Computed values

| formula | space group | expt. | method | shear modulus [GPa] | Young's modulus [GPa] | Poisson ratio | density [g/cm³] | hydrostatic bulk modulus [GPa] | universal anisotropy index |
|---|---|---|---|---|---|---|---|---|---|
| orthorhombic Cu(NH3)2Cl2 | Cmcm | Cu(NH3)2Cl2 (phase not stated): density = 2.32 g/cm³ (298 K) | r2SCAN+rVV10 | 12.3 | 31.7 | 0.29 | 2.43 | 25.0 | 0.12 |
| tetragonal Ba2CuAu3Ge4 | P-4m2 | - | r2SCAN | 30.8 | 81.1 | 0.32 | 9.15 | 74.3 | 0.15 |
| tetragonal TiAgAl2 | P4/mmm | - | r2SCAN | 65.6 | 166 | 0.27 | 5.46 | 119 | 0.46 |
| monoclinic Y4GaPS2 | P2/m | - | r2SCAN | 51.6 | 127 | 0.23 | 4.73 | 79.9 | 0.69 |
| YAu4In3 | R-3m | - | r2SCAN | 10.1 | 29.0 | 0.44 | 12 | 65.9 | 16 |
| SrNiC2 | Amm2 | - | r2SCAN | 71.9 | 176 | 0.23 | 5.04 | 103 | 0.61 |
| Sr2Pd5Zn5 | Pmmm | - | r2SCAN | 38.4 | 101 | 0.32 | 7.83 | 91.3 | 0.13 |
| tetragonal SrCu2Ge2 | I4/mmm | - | r2SCAN | 47.9 | 120 | 0.25 | 6.49 | 80.4 | 0.22 |
| SrZnAsF | P4/nmm | - | r2SCAN | 34.4 | 86.7 | 0.26 | 5.35 | 59.5 | 0.46 |
| monoclinic Ba2Zr3O8 | C2/m | - | r2SCAN | 40.7 | 108 | 0.33 | 5.19 | 105 | 1.0 |
| MoCoNi2 | Cmcm | - | r2SCAN | 95.7 | 252 | 0.32 | 9.75 | 230 | 0.30 |
| trigonal NiIr2 | P-3m1 | - | r2SCAN | 180 | 453 | 0.26 | 18.6 | 311 | 0.33 |
| BaSr2SnO5 | Immm | - | r2SCAN | 54.3 | 140 | 0.29 | 5.85 | 109 | 0.91 |
| trigonal nickel diselenide (NiSe2) | P-3m1 | NiSe2 (Pa-3): density = 6.7948 g/cm³ (300 K) | r2SCAN+rVV10 | 28.9 | 75.0 | 0.30 | 6.64 | 49.0 | 4.3 |
| hexagonal ScAgAl | P-6m2 | - | r2SCAN | 52.3 | 132 | 0.26 | 5.30 | 88.1 | 0.21 |
| cubic palladium diphosphide (PdP2) | Pa-3 | PdP2 (monoclinic, C2/c): density = 5.631 g/cm³ (single crystal, X-ray density, single-crystal X-ray diffraction) | r2SCAN | 98.9 | 244 | 0.23 | 5.91 | 152 | 0.44 |
| tetragonal LaAuTe | P4/nmm | - | r2SCAN+rVV10 | 9.9 | 28.2 | 0.43 | 8.92 | 64.2 | 14 |
| monoclinic La6SiAs2Te3 | C2/m | - | r2SCAN+rVV10 | 36.0 | 90.9 | 0.26 | 6.07 | 63.7 | 1.6 |
| Sr2PdSi2 | C2/m | - | r2SCAN | 26.1 | 67.4 | 0.29 | 4.47 | 52.5 | 0.37 |
| orthorhombic KYMo2O8 | Pbcn | density = 4.1 g/cm³ (orthorhombic, directly measured) | r2SCAN | 18.4 | 46.8 | 0.28 | 4.00 | 30.2 | 1.5 |
| orthorhombic barium tetrafluoroberyllate (BaBeF4) | Pnma | - | r2SCAN | 19.0 | 51.5 | 0.36 | 4.49 | 60.1 | 3.3 |
| SrAg2BiSb | P4/nmm | - | r2SCAN+rVV10 | 19.2 | 51.9 | 0.35 | 7.87 | 57.7 | 0.23 |
| orthorhombic Ti8MnGe2 | Immm | - | r2SCAN | 64.3 | 164 | 0.28 | 5.53 | 123 | 0.17 |
| W5Mo4Cr | P4/mmm | - | r2SCAN | 141 | 364 | 0.30 | 14.7 | 297 | 0.14 |
| rhombohedral MgAu4Zn2Al | R-3m | - | r2SCAN | 23.4 | 65.8 | 0.41 | 12.5 | 119 | 6.7 |
| tetragonal Sc2RuSnC | P4/mmm | - | r2SCAN | 66.5 | 172 | 0.29 | 6.43 | 132 | 0.76 |
| tetragonal Mg2PtBi | P4/mmm | - | r2SCAN | 6.6 | 19.2 | 0.45 | 8.94 | 61.0 | 11 |
| triclinic SrLaTa2O3N3 | P1 | - | r2SCAN | 93.7 | 237 | 0.27 | 8.52 | 167 | 1.1 |
| β-rubidium silanide | - | - | r2SCAN | 7.4 | 18.4 | 0.24 | 2.11 | 11.8 | 0.92 |
| CaIrZnSn | Amm2 | - | r2SCAN | 30.5 | 79.7 | 0.30 | 8.34 | 64.2 | 1.4 |
| orthorhombic La3Ni2Sn3 | Cmcm | - | r2SCAN | 33.3 | 86.2 | 0.29 | 7.34 | 69.1 | 0.35 |
| tetragonal Mg2HfS4 | P4122 | - | r2SCAN | 28.3 | 75.2 | 0.33 | 3.93 | 72.5 | 0.95 |